Relaxed structures from a DFT study of the reaction O-Ti(OtBu)3* + H2O → O-Ti(OH)(OtBu)2* + tBuOH (co-reactant's ligand exchange; following O-H* + Ti(OtBu)4 → O-Ti(OtBu)3* + tBuOH; the grafted Ti is bonded to one O of the surface) on α-cristobalite SiO2(101) with 4.9 single silanols per nm²

They can include metastable forms, forms that only their symmetry keeps from distorting, and reference structures, such as a clean host or a free molecule. Many lattices were held, and may come from another functional. Learned potentials proposed many of the starting structures, and made any amorphous part.

A slab (12 C, 44 H, 68 O, 32 Si and 1 Ti atoms), relaxed in r2SCAN+rVV10 with the first 40 atoms held:
157
Lattice="12.8567 0 0 -2.0524 12.6918 0 0 0 25" pbc="T T F"
H 7.08 2.814 6
H 3.353 5.987 6
H -0.375 9.16 6
H 8.755 12.333 6
H 1.73 0.184 6.474
H 10.859 3.357 6.474
H 7.132 6.53 6.474
H 3.405 9.703 6.474
O 5.86 1.102 7.332
O 2.133 4.275 7.332
O 11.262 7.448 7.332
O 7.535 10.621 7.332
Si 6.589 2.542 7.355
Si 2.862 5.715 7.355
Si -0.866 8.888 7.355
Si 8.264 12.061 7.355
Si 2.254 0.295 7.843
O 9.267 0.518 7.774
Si 11.383 3.467 7.843
O 5.539 3.691 7.774
Si 7.656 6.64 7.843
O 1.812 6.864 7.774
Si 3.929 9.813 7.843
O 10.941 10.037 7.774
O 0 2.816 7.898
O 9.129 5.989 7.898
O 5.402 9.162 7.898
O 1.675 12.335 7.898
Si 5.232 0.017 8.345
O 2.383 1.84 8.29
Si 1.505 3.19 8.345
O 11.512 5.013 8.29
Si 10.634 6.363 8.345
O 7.785 8.186 8.29
Si 6.907 9.536 8.345
O 4.058 11.358 8.29
O 7.806 2.577 8.414
O 4.078 5.75 8.414
O 0.351 8.923 8.414
O 9.481 12.096 8.414
Si 9.1 1.718 8.846
Si 5.383 4.893 8.848
O 10.41 2.667 8.868
O 6.681 5.852 8.865
Si 1.652 8.066 8.854
O 2.954 9.022 8.865
Si 10.778 11.238 8.853
O -0.774 12.193 8.867
O 5.241 0.644 9.836
O 1.508 3.791 9.847
O 10.682 7.012 9.819
O 6.944 10.197 9.815
O 8.834 1.137 10.325
O 5.226 4.303 10.345
O 10.567 10.66 10.346
O 1.483 7.485 10.354
O 9.324 5.264 11.215
O 5.511 8.487 11.173
Si 4.633 0.395 11.311
Si 0.916 3.563 11.33
Si 10.042 6.714 11.263
Si 6.287 9.908 11.253
O 1.763 11.69 11.295
O 0.172 2.13 11.408
O 8.967 7.869 11.612
O 5.253 11.081 11.637
O 3.645 1.613 11.705
O -0.105 4.763 11.689
Si 9.423 1.285 11.823
O 10.884 0.61 11.867
Si 5.762 4.528 11.857
Si 1.983 7.698 11.882
Si 11.074 10.818 11.876
O -0.306 10.189 12.043
O 7.23 3.907 12.098
O 3.459 7.079 12.115
O 9.592 2.838 12.241
O 5.871 6.097 12.214
Si 5.01 7.457 12.323
O 2.095 9.26 12.269
O -1.677 12.363 12.336
O 5.823 0.394 12.404
Si 12.352 1.033 12.399
O 2.123 3.633 12.41
Si 8.788 4.231 12.352
O 11.201 6.772 12.387
O 7.456 9.896 12.371
Si 1.217 10.616 12.383
Si 8.76 9.017 12.735
O 8.414 0.522 12.828
Si 3.448 2.789 12.796
O 4.731 3.771 12.841
Si -0.334 5.931 12.796
O 0.949 6.916 12.847
O 10.048 9.986 12.819
Si 5.086 12.22 12.779
O 9.017 4.913 13.818
O 5.25 8.152 13.781
O 12.194 1.578 13.904
O 1.371 11.253 13.852
H 9.929 4.888 14.147
H 6.177 8.192 14.066
O 8.394 8.314 14.165
H -0.065 2.224 14.325
O 3.145 2.23 14.29
O -0.688 5.315 14.252
H 8.739 7.423 14.305
H 4.74 10.618 14.341
O 4.903 11.565 14.251
H -0.049 4.696 14.66
H 3.751 1.596 14.766
H -1.39 11.033 14.852
H 7.068 1.503 15.04
H 5.848 2.793 14.999
H 1.806 3.001 15.02
H 3.148 7.779 15.085
O 0.927 3.357 15.302
H 1.2 0.647 15.567
Ti 1.956 11.504 15.567
O 4.639 0.546 15.689
C 6.433 2.143 15.655
H 1.537 8.051 15.787
C -1.648 10.76 15.876
C 2.589 7.863 16.019
H -1.418 9.701 16.022
H 10.133 10.906 16.005
O 3.061 10.206 16.098
H 0.808 3.069 16.213
H 5.195 8.681 16.236
H 7.081 2.776 16.268
C 5.526 1.302 16.545
C 0.937 0.406 16.599
H 2.66 6.91 16.551
O 0.531 11.383 16.62
H 12.737 0.649 16.744
H 4.872 12.362 16.745
H 4.063 2.877 16.82
C 3.156 8.994 16.869
C -0.86 11.619 16.852
C 4.635 8.786 17.166
H 1.549 1.01 17.277
C 6.346 0.336 17.389
C 4.651 2.185 17.43
H 5.031 9.638 17.725
H 4.78 7.88 17.762
H 1.311 9.347 17.942
H 7.034 0.89 18.033
H 3.969 1.566 18.021
H 3.641 12.422 18.027
H 5.269 2.771 18.115
C 2.364 9.159 18.159
C -1.153 11.245 18.299
H -0.943 10.187 18.471
H 10.651 11.429 18.53
H 2.752 9.998 18.744
H 2.442 8.251 18.763
H -0.536 11.838 18.979

A slab (12 C, 44 H, 68 O, 32 Si and 1 Ti atoms), relaxed in r2SCAN+rVV10 with the first 40 atoms held:
157
Lattice="12.8567 0 0 -2.0524 12.6918 0 0 0 25" pbc="T T F"
H 7.08 2.814 6
H 3.353 5.987 6
H -0.375 9.16 6
H 8.755 12.333 6
H 1.73 0.184 6.474
H 10.859 3.357 6.474
H 7.132 6.53 6.474
H 3.405 9.703 6.474
O 5.86 1.102 7.332
O 2.133 4.275 7.332
O 11.262 7.448 7.332
O 7.535 10.621 7.332
Si 6.589 2.542 7.355
Si 2.862 5.715 7.355
Si -0.866 8.888 7.355
Si 8.264 12.061 7.355
Si 2.254 0.295 7.843
O 9.267 0.518 7.774
Si 11.383 3.467 7.843
O 5.539 3.691 7.774
Si 7.656 6.64 7.843
O 1.812 6.864 7.774
Si 3.929 9.813 7.843
O 10.941 10.037 7.774
O 0 2.816 7.898
O 9.129 5.989 7.898
O 5.402 9.162 7.898
O 1.675 12.335 7.898
Si 5.232 0.017 8.345
O 2.383 1.84 8.29
Si 1.505 3.19 8.345
O 11.512 5.013 8.29
Si 10.634 6.363 8.345
O 7.785 8.186 8.29
Si 6.907 9.536 8.345
O 4.058 11.358 8.29
O 7.806 2.577 8.414
O 4.078 5.75 8.414
O 0.351 8.923 8.414
O 9.481 12.096 8.414
Si 10.776 11.239 8.842
Si 9.108 1.721 8.852
O 10.409 2.677 8.864
Si 5.379 4.891 8.851
O 6.68 5.85 8.864
Si 1.647 8.064 8.851
O 2.954 9.017 8.868
O -0.771 12.187 8.87
O 5.261 0.653 9.828
O 1.568 3.831 9.822
O 10.677 7.016 9.821
O 6.896 10.141 9.849
O 5.211 4.282 10.337
O 1.41 7.481 10.337
O 10.518 10.659 10.325
O 8.953 1.145 10.356
O 0.197 2.093 11.209
O 9.283 5.305 11.214
Si 4.663 0.388 11.3
Si 0.942 3.53 11.272
Si 10.058 6.722 11.276
O 1.913 11.62 11.303
Si 6.35 9.924 11.356
O 5.569 8.52 11.454
O -0.117 4.695 11.631
O 3.604 1.547 11.673
O 9.027 7.897 11.68
Si 1.99 7.617 11.843
O -0.239 10.144 11.811
Si -1.705 10.809 11.802
O 5.361 11.137 11.763
Si 9.505 1.354 11.867
Si 5.738 4.488 11.855
O 3.461 6.972 11.908
O 10.973 0.712 12.07
O 7.217 3.863 12.06
O 5.854 6.046 12.234
O -1.551 12.358 12.235
Si 12.529 1.049 12.334
O 9.635 2.917 12.253
Si 8.749 4.266 12.343
O 2.107 9.17 12.291
Si 1.248 10.538 12.31
O 5.863 0.481 12.383
O 2.101 3.562 12.398
O 11.239 6.725 12.384
Si 4.946 7.377 12.43
O 7.598 9.976 12.393
Si 3.426 2.718 12.788
O 4.718 3.689 12.823
Si -0.312 5.845 12.753
O 0.98 6.813 12.829
Si 8.884 9.075 12.778
O 10.19 10.023 12.836
Si 5.124 12.338 12.818
O 8.474 0.609 12.863
O -0.097 1.721 13.803
O 8.913 4.96 13.812
O 1.203 11.168 13.789
O 4.862 7.792 13.964
H 9.816 4.97 14.162
O -0.655 5.146 14.189
H 0.72 1.466 14.258
O 3.127 2.097 14.254
H -0.299 4.259 14.321
H 8.519 7.503 14.325
O 8.662 8.456 14.271
O 4.863 11.753 14.316
H 5.399 8.457 14.472
H 3.805 1.54 14.686
H 0.043 8.714 14.842
H 2.573 8.74 14.846
H 4.057 12.079 14.765
H 7.115 9.436 15.121
H 5.873 10.395 15.056
H 9.882 12.252 15.058
O 6.19 9.536 15.394
Ti 1.101 11.717 15.518
H 6.925 1.472 15.591
H 5.601 2.655 15.62
H 10.464 10.682 15.645
O 4.605 0.189 15.693
H 0.025 7.275 15.867
H 2.615 7.295 15.857
C 0.054 8.368 15.88
C 2.565 8.386 15.879
O -0.472 12.487 15.927
C 10.129 11.676 15.953
C 6.16 1.932 16.221
H 12.573 1.681 16.254
H -0.848 8.73 16.381
H 3.462 8.763 16.376
O 1.311 10.303 16.549
C 1.31 8.856 16.592
H 9.221 11.565 16.553
C 5.232 0.876 16.811
C -1.645 12.38 16.762
H 3.529 2.196 17.038
H 6.664 2.478 17.023
H 4.738 12.073 17.016
C -0.01 1.105 17.14
C 4.137 1.524 17.65
C 3.955 12.538 17.622
H 0.806 1.615 17.659
H 11.98 1.072 17.804
H -0.99 10.57 17.754
C -1.304 11.582 18.013
H 3.283 11.754 17.983
H 3.482 0.761 18.083
C 1.313 8.46 18.061
H 1.33 7.371 18.152
H 6.481 0.322 18.484
H 4.576 2.099 18.469
H 0.421 8.836 18.57
H 2.197 8.863 18.56
H -0.496 12.06 18.573
H 10.676 11.518 18.663

A slab (12 C, 44 H, 68 O, 32 Si and 1 Ti atoms), relaxed in r2SCAN+rVV10 with the first 40 atoms held:
157
Lattice="12.8567 0 0 -2.0524 12.6918 0 0 0 25" pbc="T T F"
H 7.08 2.814 6
H 3.353 5.987 6
H -0.375 9.16 6
H 8.755 12.333 6
H 1.73 0.184 6.474
H 10.859 3.357 6.474
H 7.132 6.53 6.474
H 3.405 9.703 6.474
O 5.86 1.102 7.332
O 2.133 4.275 7.332
O 11.262 7.448 7.332
O 7.535 10.621 7.332
Si 6.589 2.542 7.355
Si 2.862 5.715 7.355
Si -0.866 8.888 7.355
Si 8.264 12.061 7.355
Si 2.254 0.295 7.843
O 9.267 0.518 7.774
Si 11.383 3.467 7.843
O 5.539 3.691 7.774
Si 7.656 6.64 7.843
O 1.812 6.864 7.774
Si 3.929 9.813 7.843
O 10.941 10.037 7.774
O 0 2.816 7.898
O 9.129 5.989 7.898
O 5.402 9.162 7.898
O 1.675 12.335 7.898
Si 5.232 0.017 8.345
O 2.383 1.84 8.29
Si 1.505 3.19 8.345
O 11.512 5.013 8.29
Si 10.634 6.363 8.345
O 7.785 8.186 8.29
Si 6.907 9.536 8.345
O 4.058 11.358 8.29
O 7.806 2.577 8.414
O 4.078 5.75 8.414
O 0.351 8.923 8.414
O 9.481 12.096 8.414
Si 9.1 1.721 8.84
Si 5.383 4.891 8.849
Si 10.776 11.237 8.847
O 10.412 2.666 8.869
O 6.681 5.852 8.864
Si 1.652 8.065 8.857
O 2.954 9.022 8.864
O -0.777 12.194 8.869
O 5.254 0.639 9.842
O 1.491 3.792 9.844
O 10.694 7.024 9.811
O 6.943 10.198 9.816
O 8.835 1.142 10.32
O 5.24 4.283 10.339
O 10.552 10.639 10.331
O 1.487 7.492 10.361
O 9.373 5.264 11.213
O 5.536 8.486 11.184
Si 4.651 0.386 11.32
Si 0.944 3.599 11.349
Si 10.073 6.723 11.262
Si 6.305 9.908 11.266
O 1.773 11.684 11.279
O 0.183 2.171 11.47
O 8.986 7.867 11.612
O 3.666 1.6 11.726
O -0.077 4.792 11.716
O 5.28 11.081 11.67
O 10.9 0.607 11.834
Si 9.436 1.294 11.807
Si 5.793 4.508 11.847
Si 11.089 10.787 11.847
Si 2.004 7.699 11.886
O -0.292 10.158 11.989
O 7.273 3.904 12.075
O 3.479 7.073 12.098
O 9.636 2.839 12.236
O 5.894 6.081 12.182
Si 8.827 4.235 12.347
Si 5.033 7.437 12.317
O 2.119 9.265 12.273
O -1.653 12.343 12.283
O 5.83 0.352 12.43
Si 12.376 1.004 12.351
O 2.19 3.675 12.369
O 11.235 6.812 12.377
O 7.487 9.897 12.372
Si 1.221 10.607 12.356
Si 8.784 9.011 12.738
O 8.443 0.537 12.826
Si 3.473 2.793 12.807
O 4.784 3.743 12.845
Si -0.317 5.958 12.828
O 10.073 9.989 12.827
Si 5.121 12.222 12.814
O 0.974 6.936 12.869
O 9.052 4.915 13.813
O 5.266 8.09 13.788
O 1.305 11.26 13.825
O 12.302 1.537 13.899
H 9.969 4.922 14.135
H 6.189 8.185 14.068
O 8.441 8.313 14.175
O 3.122 2.269 14.294
O -0.703 5.363 14.274
H 8.757 7.409 14.298
O 5.066 11.62 14.311
H 12.029 0.878 14.546
H 4.476 10.898 14.57
H -0.073 4.73 14.722
H 3.669 1.605 14.78
H -1.496 11.88 14.827
H 0.297 2.764 14.887
H -0.77 9.449 14.903
H 3.273 7.823 15.044
H 5.679 2.773 15.13
H 1.692 3.295 15.136
H 6.878 1.462 15.174
O 0.764 3.476 15.362
Ti 1.77 11.486 15.577
O 4.465 0.499 15.789
C 6.248 2.11 15.786
H 1.664 7.995 15.782
H 9.932 11.499 15.818
C -1.872 11.798 15.85
H 10.678 9.061 15.897
C -1.139 9.398 15.931
C 2.733 7.89 15.989
O 3.006 10.269 16.015
H 5.274 8.976 16.094
H 0.271 0.081 16.342
H 6.896 2.729 16.412
H 2.885 6.959 16.542
H -0.553 8.657 16.481
C -1.046 10.763 16.605
O 0.317 11.206 16.567
C 5.324 1.274 16.663
C 3.238 9.076 16.799
H 3.831 2.827 16.884
H 4.692 12.357 16.905
C 4.738 9.002 17.043
C 6.133 0.32 17.53
C 4.417 2.153 17.515
H 4.984 8.097 17.605
H 5.074 9.87 17.616
H 1.411 9.299 17.94
H 3.727 1.537 18.097
C 2.484 9.199 18.117
H 10.354 10.369 18.149
C -1.46 10.689 18.068
H 6.792 0.888 18.193
H 5.013 2.757 18.204
H 3.42 12.398 18.151
H -1.357 11.668 18.541
H -0.836 9.973 18.606
H 2.655 8.308 18.726
H 2.826 10.072 18.68

A slab (12 C, 44 H, 68 O, 32 Si and 1 Ti atoms), relaxed in r2SCAN+rVV10 with the first 40 atoms held:
157
Lattice="12.8567 0 0 -2.0524 12.6918 0 0 0 25" pbc="T T F"
H 7.08 2.814 6
H 3.353 5.987 6
H -0.375 9.16 6
H 8.755 12.333 6
H 1.73 0.184 6.474
H 10.859 3.357 6.474
H 7.132 6.53 6.474
H 3.405 9.703 6.474
O 5.86 1.102 7.332
O 2.133 4.275 7.332
O 11.262 7.448 7.332
O 7.535 10.621 7.332
Si 6.589 2.542 7.355
Si 2.862 5.715 7.355
Si -0.866 8.888 7.355
Si 8.264 12.061 7.355
Si 2.254 0.294 7.843
O 9.266 0.518 7.774
Si 11.383 3.467 7.843
O 5.539 3.691 7.774
Si 7.656 6.64 7.843
O 1.812 6.864 7.774
Si 3.929 9.813 7.843
O 10.942 10.037 7.774
O 0 2.816 7.898
O 9.129 5.989 7.898
O 5.402 9.162 7.898
O 1.675 12.335 7.898
Si 5.232 0.017 8.345
O 2.383 1.84 8.29
Si 1.505 3.19 8.345
O 11.512 5.013 8.29
Si 10.634 6.363 8.345
O 7.785 8.186 8.29
Si 6.907 9.536 8.345
O 4.058 11.358 8.29
O 7.806 2.577 8.414
O 4.078 5.75 8.414
O 0.351 8.923 8.414
O 9.48 12.096 8.414
Si 9.1 1.719 8.844
Si 5.382 4.892 8.847
O 10.41 2.667 8.868
O 6.681 5.852 8.867
Si 1.653 8.067 8.854
O 2.955 9.022 8.867
Si 10.776 11.238 8.852
O -0.774 12.191 8.868
O 5.257 0.636 9.842
O 1.515 3.798 9.842
O 10.695 7.011 9.82
O 6.939 10.196 9.818
O 8.832 1.139 10.322
O 5.22 4.285 10.336
O 10.55 10.656 10.341
O 1.485 7.489 10.357
O 9.335 5.265 11.211
O 5.527 8.483 11.182
Si 4.651 0.374 11.316
Si 0.93 3.56 11.326
Si 10.062 6.711 11.266
Si 6.299 9.905 11.265
O 1.774 11.672 11.273
O 0.192 2.126 11.398
O 8.994 7.869 11.621
O 3.66 1.589 11.715
O -0.091 4.755 11.695
O 5.27 11.076 11.67
O 10.895 0.607 11.836
Si 9.436 1.288 11.812
Si 5.772 4.507 11.842
Si 1.994 7.691 11.883
Si 11.075 10.817 11.863
O -0.308 10.171 12
O 7.243 3.889 12.069
O 3.47 7.073 12.106
O 9.616 2.841 12.229
O 5.881 6.077 12.187
Si 8.797 4.225 12.337
Si 5.026 7.438 12.317
O 2.094 9.253 12.282
O -1.661 12.363 12.312
O 5.819 0.345 12.434
Si 12.359 1.03 12.381
O 2.147 3.633 12.393
O 11.218 6.76 12.395
O 7.477 9.887 12.374
Si 1.208 10.604 12.353
Si 8.782 9.016 12.744
O 8.428 0.539 12.824
Si 3.461 2.778 12.79
O 4.752 3.748 12.838
Si -0.317 5.918 12.804
O 10.063 9.997 12.833
Si 5.116 12.218 12.813
O 0.964 6.906 12.852
O 9.006 4.907 13.808
O 5.263 8.092 13.788
O 1.313 11.265 13.821
O 12.173 1.57 13.881
H 6.188 8.199 14.056
H 9.911 4.867 14.152
O 8.438 8.306 14.176
O 3.135 2.235 14.285
O -0.661 5.298 14.261
H 8.736 7.393 14.277
O 5.054 11.614 14.31
H -0.061 2.148 14.361
H 4.485 10.871 14.555
H -0.041 4.651 14.651
H 3.701 1.573 14.771
H -1.457 12.02 14.843
H -0.803 9.558 14.865
H 1.803 2.928 15.021
H 3.256 7.818 15.028
H 5.744 2.765 15.104
H 6.927 1.442 15.193
O 0.916 3.262 15.317
Ti 1.794 11.49 15.562
O 4.48 0.522 15.754
C 6.288 2.103 15.782
H 1.653 8.004 15.776
H 9.979 11.672 15.833
H 10.649 9.182 15.866
C -1.16 9.492 15.896
C -1.813 11.916 15.869
C 2.723 7.89 15.976
O 3.023 10.264 16.001
H 5.277 8.947 16.072
H 0.858 3.08 16.26
H 0.355 0.189 16.372
H 6.927 2.721 16.419
H -0.585 8.725 16.423
H 2.872 6.957 16.528
C 5.331 1.286 16.641
C -1.027 10.839 16.598
O 0.358 11.232 16.573
H 3.881 2.884 16.819
C 3.244 9.07 16.785
H 4.663 12.348 16.924
C 4.745 8.979 17.023
C 6.102 0.323 17.533
C 4.419 2.187 17.468
H 4.984 8.072 17.584
H 5.091 9.843 17.595
H 1.423 9.296 17.934
H 3.694 1.584 18.021
C 2.497 9.2 18.105
H 10.367 10.466 18.139
C -1.435 10.744 18.062
H 3.363 12.415 18.139
H 6.755 0.881 18.209
H 5.006 2.77 18.183
H -0.839 9.99 18.583
H -1.292 11.706 18.56
H 2.674 8.313 18.719
H 2.84 10.076 18.661

A slab (8 C, 34 H, 67 O, 32 Si and 1 Ti atoms), relaxed in r2SCAN+rVV10 with the first 40 atoms held:
142
Lattice="12.8567 0 0 -2.0524 12.6918 0 0 0 25" pbc="T T F"
H 7.08 2.814 6
H 3.353 5.987 6
H -0.375 9.16 6
H 8.755 12.333 6
H 1.73 0.184 6.474
H 10.859 3.357 6.474
H 7.132 6.53 6.474
H 3.405 9.703 6.474
O 5.86 1.102 7.332
O 2.133 4.275 7.332
O 11.262 7.448 7.332
O 7.535 10.621 7.332
Si 6.589 2.542 7.355
Si 2.862 5.715 7.355
Si -0.866 8.888 7.355
Si 8.264 12.061 7.355
Si 2.254 0.295 7.843
O 9.267 0.518 7.774
Si 11.383 3.467 7.843
O 5.539 3.691 7.774
Si 7.656 6.64 7.843
O 1.812 6.864 7.774
Si 3.929 9.813 7.843
O 10.941 10.037 7.774
O 0 2.816 7.898
O 9.129 5.989 7.898
O 5.402 9.162 7.898
O 1.675 12.335 7.898
Si 5.232 0.017 8.345
O 2.383 1.84 8.29
Si 1.505 3.19 8.345
O 11.512 5.013 8.29
Si 10.634 6.363 8.345
O 7.785 8.186 8.29
Si 6.907 9.536 8.345
O 4.058 11.358 8.29
O 7.806 2.577 8.414
O 4.078 5.75 8.414
O 0.351 8.923 8.414
O 9.481 12.096 8.414
Si 9.112 1.723 8.847
Si 10.772 11.238 8.844
O 10.409 2.682 8.862
Si 5.378 4.892 8.857
O 6.68 5.848 8.865
Si 1.647 8.064 8.85
O 2.954 9.016 8.87
O -0.772 12.183 8.87
O 5.272 0.626 9.846
O 1.542 3.832 9.822
O 10.689 7.018 9.815
O 6.912 10.142 9.844
O 8.967 1.152 10.347
O 1.424 7.477 10.34
O 10.478 10.66 10.322
O 5.194 4.325 10.361
O 0.182 2.082 11.225
O 9.219 5.327 11.169
Si 10.014 6.734 11.244
O 1.805 11.617 11.233
Si 4.646 0.344 11.309
Si 0.914 3.527 11.271
O 5.499 8.507 11.347
Si 6.301 9.92 11.321
O -0.145 4.693 11.635
O 8.988 7.923 11.597
O 3.62 1.539 11.677
O 5.322 11.143 11.691
O -0.333 10.125 11.843
Si 11.058 10.8 11.82
Si 9.469 1.389 11.869
Si 5.69 4.505 11.896
Si 1.917 7.642 11.87
O 10.931 0.754 12.129
O 7.177 3.912 12.106
O 3.394 7.021 12.053
O 9.6 2.96 12.234
Si 8.72 4.307 12.331
O 5.78 6.067 12.312
O 2.03 9.197 12.301
Si 1.159 10.561 12.274
O -1.629 12.345 12.26
Si 12.493 1.062 12.371
O 2.088 3.566 12.379
O 11.169 6.715 12.378
Si 4.912 7.426 12.401
O 7.491 9.911 12.418
O 5.785 0.327 12.457
O 8.391 0.674 12.814
Si 3.391 2.694 12.793
Si -0.38 5.841 12.752
O 0.895 6.834 12.833
Si 8.795 9.027 12.767
O 10.079 10.011 12.839
Si 5.138 12.287 12.837
O 4.676 3.681 12.851
O 1.136 11.236 13.74
O -0.104 1.741 13.831
O 8.934 5.036 13.781
O 4.936 8.046 13.916
H 0.818 1.73 14.137
H 9.836 4.986 14.133
O 2.995 2.07 14.235
O -0.741 5.147 14.184
H 8.671 7.325 14.201
O 8.528 8.282 14.189
H -0.391 4.261 14.336
H 5.799 8.296 14.269
O 5.166 11.712 14.333
H -0.571 9.047 14.526
H 3.542 1.39 14.686
H 4.504 11.064 14.662
H 3.55 9.214 14.96
H -1.416 11.385 15.001
O 3.318 10.085 15.319
Ti 1.834 11.155 15.402
H 6.671 1.359 15.623
H 5.403 2.605 15.583
H 11.058 8.309 15.557
C -0.798 8.751 15.555
O 4.321 0.19 15.784
H -0.077 7.994 15.873
H 10.136 10.701 15.978
C -1.689 11.061 16.009
C 5.933 1.896 16.223
C -0.754 9.957 16.485
O 0.59 10.484 16.473
H -1.637 11.922 16.681
C 4.963 0.912 16.863
H 3.319 2.309 16.997
H 6.458 2.463 16.998
H 4.41 12.071 17.144
C 3.869 1.623 17.646
C 3.651 12.595 17.731
C -1.054 9.556 17.921
H 10.79 9.154 17.995
H 3.167 0.896 18.064
H 2.953 11.862 18.153
H -0.349 8.793 18.259
H 4.304 2.198 18.468
H 6.2 0.408 18.564
H -0.975 10.423 18.582

A slab (8 C, 34 H, 67 O, 32 Si and 1 Ti atoms), relaxed in r2SCAN+rVV10 with the first 40 atoms held:
142
Lattice="12.8567 0 0 -2.0524 12.6918 0 0 0 25" pbc="T T F"
H 7.08 2.814 6
H 3.353 5.987 6
H -0.375 9.16 6
H 8.755 12.333 6
H 1.73 0.184 6.474
H 10.859 3.357 6.474
H 7.132 6.53 6.474
H 3.405 9.703 6.474
O 5.86 1.102 7.332
O 2.133 4.275 7.332
O 11.262 7.448 7.332
O 7.535 10.621 7.332
Si 6.589 2.542 7.355
Si 2.862 5.715 7.355
Si -0.866 8.888 7.355
Si 8.264 12.061 7.355
Si 2.254 0.295 7.843
O 9.267 0.518 7.774
Si 11.383 3.467 7.843
O 5.539 3.691 7.774
Si 7.656 6.64 7.843
O 1.812 6.864 7.774
Si 3.929 9.813 7.843
O 10.941 10.037 7.774
O 0 2.816 7.898
O 9.129 5.989 7.898
O 5.402 9.162 7.898
O 1.675 12.335 7.898
Si 5.232 0.017 8.345
O 2.383 1.84 8.29
Si 1.505 3.19 8.345
O 11.512 5.013 8.29
Si 10.634 6.363 8.345
O 7.785 8.186 8.29
Si 6.907 9.536 8.345
O 4.058 11.358 8.29
O 7.806 2.577 8.414
O 4.078 5.75 8.414
O 0.351 8.923 8.414
O 9.481 12.096 8.414
Si 9.112 1.723 8.846
Si 10.772 11.238 8.846
O 10.409 2.683 8.861
Si 5.378 4.892 8.856
O 6.68 5.849 8.865
Si 1.648 8.065 8.85
O 2.955 9.016 8.87
O -0.772 12.183 8.869
O 1.545 3.835 9.82
O 10.691 7.019 9.815
O 6.913 10.142 9.843
O 5.263 0.612 9.852
O 8.967 1.153 10.344
O 1.424 7.48 10.341
O 10.484 10.664 10.326
O 5.194 4.326 10.36
O 0.181 2.087 11.218
O 9.202 5.344 11.168
Si 10.008 6.745 11.241
Si 4.64 0.347 11.321
Si 0.911 3.532 11.267
O 5.475 8.525 11.341
Si 6.29 9.93 11.315
O 1.787 11.627 11.279
O -0.152 4.698 11.623
O 8.989 7.942 11.587
O 3.625 1.557 11.676
O 5.322 11.165 11.672
Si 11.05 10.807 11.831
Si 9.469 1.403 11.864
Si 5.687 4.516 11.894
Si 1.911 7.644 11.873
O -0.345 10.125 11.871
O 10.929 0.768 12.129
O 7.171 3.919 12.112
O 3.387 7.023 12.063
O 9.601 2.976 12.219
Si 8.714 4.318 12.329
O 5.781 6.082 12.299
O 2.023 9.197 12.311
Si 1.145 10.559 12.313
O -1.633 12.355 12.264
Si 12.492 1.072 12.369
O 2.08 3.574 12.379
O 11.159 6.715 12.379
Si 4.906 7.435 12.397
O 7.472 9.913 12.419
O 5.784 0.335 12.466
Si -0.389 5.839 12.746
O 8.387 0.697 12.81
Si 3.388 2.709 12.793
O 0.885 6.835 12.832
Si 8.78 9.034 12.765
O 10.056 10.028 12.842
Si 5.143 12.3 12.828
O 4.667 3.705 12.852
O -0.107 1.766 13.824
O 8.934 5.04 13.781
O 1.12 11.197 13.793
O 4.942 8.054 13.913
H 0.811 1.741 14.141
H 9.837 4.987 14.129
O 3 2.083 14.235
O -0.743 5.135 14.175
H 8.673 7.323 14.192
O 8.502 8.275 14.176
H -0.407 4.239 14.307
H 5.811 8.29 14.262
O 5.197 11.711 14.317
H 4.539 11.061 14.648
H 3.564 1.414 14.682
H 3.601 9.23 14.905
H -1.134 9.801 14.915
H 0.798 8.252 15.275
O 3.354 10.086 15.293
H 6.775 1.396 15.4
H 5.494 2.633 15.398
Ti 1.907 11.191 15.424
O 4.42 0.232 15.734
C 6.067 1.944 16.026
C -1.392 9.729 15.973
H 10.737 8.921 16.087
C 0.55 8.185 16.339
H 10.992 10.666 16.278
H -0.099 7.315 16.472
O 0.756 10.562 16.623
C 5.143 0.973 16.749
H 6.63 2.535 16.753
C -0.15 9.454 16.808
H 1.472 8.023 16.904
H 3.515 2.377 16.972
H 4.608 12.137 16.954
C 4.108 1.702 17.595
C 3.89 12.67 17.582
H 3.437 0.987 18.077
H 3.222 11.947 18.064
C -0.472 9.396 18.293
H 6.494 0.499 18.369
H 4.603 2.293 18.371
H -1.157 8.569 18.5
H -0.944 10.326 18.616
H 0.44 9.246 18.874
